Calculated properties

PBEsol on HSE06 geometries gives Sn incorporated on the Al sublattice (SnAl) in AlN (charge 0, spin 1/2, about Cs symmetry, nucleus: Sn with 4 N at 2.10 to 2.16 Å, part of the defect and with the most spin) (remark: this charge is never the stable one) a N↑ − N↓ in the atom's Voronoi cell of 0.231 electrons.
PBEsol on HSE06 geometries predicts that an O–vacancy defect pair (OP–VGa) in GaP (charge 0, spin 1, about C3v symmetry, nucleus: P with 4 Ga at 2.36 to 2.37 Å, 3.91 Å from the atom with the most spin, mean of 3 alike) has a N↑ − N↓ in the atom's Voronoi cell of 0.036 electrons.
HSE06 gives a C–Hf defect pair (CSi–HfSi) in β-Si$_{3}$N$_{4}$ (charge -1, spin 1/2, about Cs symmetry, nucleus: Si with 4 N at 1.73 to 1.74 Å, 2.65 Å from the atom with the most spin, mean of 2 alike) a N↑ − N↓ in the atom's Voronoi cell of 0.015 electrons, a N$_{s}$↑ − N$_{s}$↓ in the atom's PAW sphere of 0.003 electrons, a p-orbital spin population in the atom's PAW sphere of 0.004 electrons and a d-projected spin magnetization within the atom's PAW sphere of 0.003 electrons.
DD-PBE0 on HSE06 geometries predicts that Co incorporated on the Hf sublattice (CoHf) in zircon-type HfSiO$_{4}$ (charge 0, spin 5/2, about Cs symmetry, nucleus: Si with 4 O at 1.58 to 1.66 Å, 3.3 Å from the atom with the most spin) has a N↑ − N↓ in the atom's Voronoi cell of -0.012 electrons.
PBEsol on HSE06 geometries predicts that C on Ge's site next to a vacancy of Ge in diamond-cubic Ge in Fd-3m (at the measured lattice, charge -2, spin 1, about Cs symmetry, nucleus: Ge with 4 Ge at 2.44 to 2.48 Å, 3.55 Å from the atom with the most spin, mean of 2 alike) has a N↑ − N↓ in the atom's Voronoi cell of 0.036 electrons.
HSE06 predicts that an In–Se defect pair (InSi–SeSi) in Si (charge 0, spin 1/2, about C3v symmetry, nucleus: Si with 4 Si at 2.35 to 2.36 Å, 3.86 Å from the atom with the most spin, mean of 3 alike) (remark: probably depends on the cell's size) has a N↑ − N↓ in the atom's Voronoi cell of 0.009 electrons, a N$_{s}$↑ − N$_{s}$↓ in the atom's PAW sphere of 0.001 electrons and a p-orbital spin population in the atom's PAW sphere of 0.001 electrons.
HSE06 predicts that Au incorporated on the Si sublattice (AuSi) in 4H-SiC (4H polytype, charge 0, spin 3/2, on the hexagonal site of Si, about C3v symmetry, nucleus: Si with 4 C at 1.85 to 1.89 Å, 3.11 Å from the atom with the most spin, mean of 6 alike) has a N↑ − N↓ in the atom's Voronoi cell of 0.018 electrons, a N$_{s}$↑ − N$_{s}$↓ in the atom's PAW sphere of -0.001 electrons, a p-orbital spin population in the atom's PAW sphere of -0.003 electrons and a d-projected spin magnetization within the atom's PAW sphere of 0.011 electrons.
PBEsol on HSE06 geometries gives Mo incorporated on the In sublattice (MoIn) in bixbyite In$_{2}$O$_{3}$ in #206 (charge +2, spin 1/2, on the In site with 6 O at a mean 2.19 Å, about C2 symmetry, nucleus: Mo with 6 O at 1.87 to 2.19 Å, part of the defect and with the most spin) a N↑ − N↓ in the atom's Voronoi cell of 0.628 electrons.
HSE06 gives antisite In on the P sublattice (InP) in InP (charge -1, spin 1/2, about Cs symmetry, nucleus: P with 4 In at 2.56 to 2.57 Å, 4.26 Å from the atom with the most spin, mean of 2 alike) a N↑ − N↓ in the atom's Voronoi cell of 0.061 electrons, a N$_{s}$↑ − N$_{s}$↓ in the atom's PAW sphere of 0.004 electrons, a p-orbital spin population in the atom's PAW sphere of 0.030 electrons and a d-projected spin magnetization within the atom's PAW sphere of 0.001 electrons.
PBEsol on HSE06 geometries predicts that a Ti–H defect pair (Ti$_{\mathrm{Ga}}$–H$_{\mathrm{i}}$) in beta-Ga$_{2}$O$_{3}$ (charge +1, spin 1/2, on the Ga site with 6 O at a mean 2.00 Å, about C1 symmetry, nucleus: Ti with 6 O at 1.95 to 2.21 Å, part of the defect and with the most spin) has a N↑ − N↓ in the atom's Voronoi cell of 0.768 electrons.
PBEsol on HSE06 geometries gives Al on Hf's site next to interstitial H in HfZrO4 in Pc (polar orthorhombic phase, Hf and Zr in alternate (001) planes, charge -1, spin 1/2, about C1 symmetry, nucleus: Zr with 7 O at 2.04 to 2.31 Å, 3.55 Å from the atom with the most spin) (remark: this charge is never the stable one) a N↑ − N↓ in the atom's Voronoi cell of 0.009 electrons.
DD-PBE0 on HSE06 geometries gives a F–F defect pair (FO–FO) in baddeleyite (ZrO$_{2}$) (charge +1, spin 1/2, on the O site with 3 Zr at a mean 2.09 Å and the O site with 3 Zr at a mean 2.09 Å, about C1 symmetry, nucleus: Zr with 5 O at 2.11 to 2.20 Å and 2 F at 2.21 Å, with the most spin) a N↑ − N↓ in the atom's Voronoi cell of 0.420 electrons.
r²SCAN on HSE06 geometries gives a Mg–Ti defect pair (MgHf–TiHf) in m-HfO$_{2}$ (charge -1, spin 1/2, about C1 symmetry, nucleus: Hf with 7 O at 2.05 to 2.23 Å, 2.23 Å from the atom with the most spin) (remark: this charge is never the stable one) a N↑ − N↓ in the atom's Voronoi cell of -0.012 electrons.
PBEsol on HSE06 geometries gives Li on Ga's site next to interstitial F in wurtzite GaN in P63mc (charge -2, spin 1/2, about Cs symmetry, nucleus: F with 1 Li at 1.76 Å, part of the defect, 2.18 Å from the atom with the most spin) a N↑ − N↓ in the atom's Voronoi cell of 0.106 electrons.
DD-PBE0 on HSE06 geometries predicts that an Ag–In defect pair (AgZn–InZn) in ZnO (charge +1, spin 1/2, about C1 symmetry, nucleus: Ag with 4 O at 2.06 to 2.38 Å, part of the defect and with the most spin) has a N↑ − N↓ in the atom's Voronoi cell of 0.441 electrons.
PBEsol on HSE06 geometries gives Cr incorporated on the Mg sublattice (CrMg) in MgO (charge +1, spin 3/2, about Oh symmetry, nucleus: Cr with 6 O at 2.02 Å, part of the defect and with the most spin) a N↑ − N↓ in the atom's Voronoi cell of 2.756 electrons.
r²SCAN on HSE06 geometries predicts that Al on La's site next to a vacancy of O in hexagonal La2O3 in P-3m1 (charge +1, spin 1/2, on the O site with 6 La at a mean 2.73 Å, about Cs symmetry, nucleus: La with 6 O at 2.34 to 2.77 Å, 3.89 Å from the atom with the most spin, mean of 2 alike) has a N↑ − N↓ in the atom's Voronoi cell of 0.153 electrons.
DD-PBE0 on HSE06 geometries predicts that Ir incorporated on the Ga sublattice (IrGa) in GaAs (charge 0, spin 1, about Cs symmetry, nucleus: Ga with 4 As at 2.45 to 2.46 Å, 4.01 Å from the atom with the most spin, mean of 2 alike) (remark: the ground state is unsure) has a N↑ − N↓ in the atom's Voronoi cell of 0.029 electrons.
PBEsol on HSE06 geometries predicts that a N–Li defect pair (N$_{\mathrm{O}}$–Li$_{\mathrm{i}}$) in alpha-quartz SiO$_{2}$ in #154 (charge -1, spin 1/2, about C1 symmetry, nucleus: Si with 4 O at 1.60 to 1.62 Å, 3.14 Å from the atom with the most spin) (remark: this charge is never the stable one) has a N↑ − N↓ in the atom's Voronoi cell of 0.008 electrons.
PBEsol on HSE06 geometries predicts that an Y–H defect pair (Y$_{\mathrm{Zr}}$–H$_{\mathrm{i}}$) in zircon (ZrSiO$_{4}$) (charge -1, spin 1/2, about C1 symmetry, nucleus: Zr with 8 O at 2.16 to 2.35 Å and 1 H at 2.55 Å, with the most spin) (remark: this charge is never the stable one) has a N↑ − N↓ in the atom's Voronoi cell of 0.512 electrons.
r²SCAN on HSE06 geometries gives a F–H defect pair (F$_{\mathrm{O}}$–H$_{\mathrm{i}}$) in theta-Al$_{2}$O$_{3}$ (charge +1, spin 1/2, on the O site with 3 Al at a mean 1.83 Å, about C1 symmetry, nucleus: F with 3 Al at 1.86 to 2.13 Å, part of the defect, 2.19 Å from the atom with the most spin) (remark: this charge is never the stable one) a N↑ − N↓ in the atom's Voronoi cell of 0.029 electrons.